First-principles data

Within HSE06, MnTlSn in I4mm (remark: doubtful: it relaxed to a cell whose proportions differ from the given one's by over 8%) is found to have a net magnetization of 1.46 μB per atom.
La2FeAlO6 in I4/m (+3% biaxial strain in the (001) plane) was studied in HLE17 (remark: not the ground state), where its net magnetization equals 0.10 μB per atom.
Within v2-sregTM, Ag2Rh3Zn in P4/mmm (using the Ag2Cu3Zn cell parameters) is found to have a net magnetization of 0.19 μB per atom.
As measured, unstrained PtNi3 (Cu3Au type, Pm-3m) has a saturation moment per atom of 0.415 μB (0 K, ordered state). Within MGGAC, Cu3Au-type PtNi3 (under biaxial strain of +2% in the (110) plane, other dimensions fixed) is found to have a net magnetization of 0.74 μB per atom.
TaFeNi2 in I4/mmm was studied in AM05, where its net magnetization equals 0.44 μB per atom.
Within HSE12s, RbFeSe2 in C2/c (under biaxial strain of +1.6% in the (010) plane, other dimensions fixed) is found to have a net magnetization of 0.00 μB per atom.
D019 Ni3In (ε = -2.4% along [1-100], all other strain components zero) was studied in r2SCAN+rVV10, where its net magnetization equals 0.21 μB per atom.
manganous oxide in R3m was studied in HSE06, where its net magnetization equals 0.00 μB per atom.
MnCo2AgN in P4/mmm was studied in PBEsol, where its net magnetization equals 1.05 μB per atom.
Within BEEF-vdW, Sc3FeO in Pm-3m is found to have a net magnetization of 0.16 μB per atom.
Within r2SCAN+rVV10, FeTl3 in P4_2/mnm is found to have a net magnetization of 0.65 μB per atom.
ScTiS in P4/nmm was studied in r²SCAN, where its net magnetization equals 0.24 μB per atom.